## Ag2 Cl3 Rb1(100) surface in Immm, 8.5 Å film
r²SCAN results
IP: 5.41 eV